Simulation summary

With DFT-r2SCAN, we obtain for Ca₄Cu₅P₆ (calcium copper phosphide) (space group Cmcm) a 3d-projected local density of states at the Fermi level per eV per calcium atom of 0.19, a 3d-projected local density of states at the Fermi level per eV per copper atom of 0.29 and a 3p-projected local density of states at the Fermi level per eV per phosphorus atom of 0.54. Calculations on CaLaMgGa intermetallic (space group F4̄3m) with DFT-r2SCAN yield a 3d-projected local density of states at the Fermi level per eV per calcium atom of 0.39, a 5d-projected local density of states at the Fermi level per eV per lanthanum atom of 0.75, a 4f-projected local density of states at the Fermi level per eV per lanthanum atom of 0.091, a 4s-projected local density of states at the Fermi level per eV per gallium atom of 0.034 and a 4p-projected local density of states at the Fermi level per eV per gallium atom of 0.13. Calculations on Cu₃Cr₉Se₁₆ (copper chromium selenide) (space group R3m) with DFT-r2SCAN yield a 3d-projected local density of states at the Fermi level per eV per copper atom of 0.28, a 3d-projected local density of states at the Fermi level per eV per chromium atom of 0.23 and a 4p-projected local density of states at the Fermi level per eV per selenium atom of 0.27. With DFT-r2SCAN, we obtain for SrRh₄B (strontium rhodium boride) (space group P6/mmm) a 4d-projected local density of states at the Fermi level per eV per strontium atom of 0.24, a 4d-projected local density of states at the Fermi level per eV per rhodium atom of 1.29 and a 2p-projected local density of states at the Fermi level per eV per boron atom of 0.20. With DFT-r2SCAN, we obtain for SrFe5As3 (space group Cmcm) a 4d-projected local density of states at the Fermi level per eV per strontium atom of 0.23, a 3d-projected local density of states at the Fermi level per eV per iron atom of 0.36, a 4s-projected local density of states at the Fermi level per eV per arsenic atom of 0.010 and a 4p-projected local density of states at the Fermi level per eV per arsenic atom of 0.12. Calculations on hafnium diantimonide (space group P4/nmm) with DFT-r2SCAN yield a 5d-projected local density of states at the Fermi level per eV per hafnium atom of 0.42, a 5s-projected local density of states at the Fermi level per eV per antimony atom of 0.034 and a 5p-projected local density of states at the Fermi level per eV per antimony atom of 0.28. Calculations on V₂Cu₃Ga₈ intermetallic (space group I4̄3d) with DFT-r2SCAN yield a 3d-projected local density of states at the Fermi level per eV per vanadium atom of 0.71, a 3d-projected local density of states at the Fermi level per eV per copper atom of 0.041, a 4s-projected local density of states at the Fermi level per eV per gallium atom of 0.010 and a 4p-projected local density of states at the Fermi level per eV per gallium atom of 0.13. With DFT-r2SCAN, we obtain for MnLaOSe₂ (space group C2/m) a 5d-projected local density of states at the Fermi level per eV per lanthanum atom of 0.059, a 4f-projected local density of states at the Fermi level per eV per lanthanum atom of 0.029, a 3d-projected local density of states at the Fermi level per eV per manganese atom of 0.44, a 2p-projected local density of states at the Fermi level per eV per oxygen atom of 0.15 and a 4p-projected local density of states at the Fermi level per eV per selenium atom of 0.28. Calculations on Mg₃CrAu₁₂ intermetallic (space group P4/mmm) with DFT-r2SCAN yield a 3d-projected local density of states at the Fermi level per eV per chromium atom of 0.37 and a 5d-projected local density of states at the Fermi level per eV per gold atom of 0.093. With DFT-r2SCAN, we obtain for Ti₅MnAl₂ intermetallic (space group I4/mmm) a 3d-projected local density of states at the Fermi level per eV per titanium atom of 0.57, a 3d-projected local density of states at the Fermi level per eV per manganese atom of 0.55 and a 3p-projected local density of states at the Fermi level per eV per aluminum atom of 0.11. With DFT-r2SCAN, we obtain for BaZn₃Al₂ intermetallic (space group Cmcm) a 5d-projected local density of states at the Fermi level per eV per barium atom of 0.48, a 3d-projected local density of states at the Fermi level per eV per zinc atom of 0.009 and a 3p-projected local density of states at the Fermi level per eV per aluminum atom of 0.20. With DFT-r2SCAN, we obtain for Mg7Ag3 (space group C2/m) a 4d-projected local density of states at the Fermi level per eV per silver atom of 0.018.